We ran r2SCAN with half a core hole on the O atom (of those within 4 Å) whose 1s level changes most at an O vacancy (charge 0) in amorphous In-Zn oxide (In:Zn = 1:2) (remark: such values missed their lab check; a learned potential made the glass; some sites may ionize in a larger cell; some sites aren't minima in HSE06; some sites include a lasting rearrangement of the glass) and found that its spread (1 s.d.) of the shift in the centre of gravity of the O K-edge absorption among 26 sites is 0.18 eV, its change in centroid energy of an atom's O K-edge absorption on introducing the defect, averaged over the 8 sites with a first coordination shell of 2 In and 2 Zn is -0.13 eV, its change in centroid energy of an atom's O K-edge absorption on introducing the defect, averaged over the 3 sites with a first coordination shell of 1 In and 2 Zn is 0.09 eV and its change in centroid energy of an atom's O K-edge absorption on introducing the defect, averaged over the 9 sites with a first coordination shell of 1 In and 3 Zn is -0.08 eV. When the O atom (of those within 4 Å) whose 1s level changes most at an O vacancy (charge +2) in amorphous InGaZnO₄ with a low mass density of 4.75 g cm⁻³ is calculated with r2SCAN with half a core hole (remark: such values missed their lab check; a learned potential made the glass; some sites aren't minima in HSE06; some sites include a lasting rearrangement of the glass), the spread (1 s.d.) of the shift in the centre of gravity of the O K-edge absorption among 36 sites is 0.26 eV, the change in centroid energy of an atom's O K-edge absorption on introducing the defect, averaged over the 3 sites with a first coordination shell of 2 Ga and 1 Zn is -0.04 eV, the change in centroid energy of an atom's O K-edge absorption on introducing the defect, averaged over the 5 sites with a first coordination shell of 2 In and 1 Ga is -0.03 eV, the change in centroid energy of an atom's O K-edge absorption on introducing the defect, averaged over the 3 sites with a first coordination shell of 3 In and 1 Zn is -0.32 eV, the change in centroid energy of an atom's O K-edge absorption on introducing the defect, averaged over the 6 sites with a first coordination shell of 1 In and 2 Ga is -0.21 eV and the averaged shift in the mean absorption energy of the O K edge relative to the same atom without the defect, 5 sites bonded to 1 In, 1 Ga and 1 Zn is -0.09 eV. When the O atom (of those within 4 Å) whose 1s level changes most at an O vacancy (charge +2) in amorphous oxide of In and Zn in the atomic ratio 1:3 is calculated with LAK with a full core hole on r2SCAN geometries (remark: such values missed their lab check; a learned potential made the glass; some sites include a lasting rearrangement of the glass), the spread (1 s.d.) of the shift in the centre of gravity of the O K-edge absorption among 34 sites is 0.28 eV, the change in centroid energy of an atom's O K-edge absorption on introducing the defect, averaged over the 8 sites with a first coordination shell of 2 In and 2 Zn is -0.03 eV, the change in centroid energy of an atom's O K-edge absorption on introducing the defect, averaged over the 14 sites with a first coordination shell of 1 In and 3 Zn is -0.02 eV and the shift of the O K-edge absorption centroid relative to the same atom without the defect, mean over the 8 sites bonded to 4 Zn is -0.10 eV.